Simulation summary

Formula; Space group; Theory; E_f [eV atom⁻¹]
LaGa6Pd; P4/mmm; DFT-HSE06; -0.6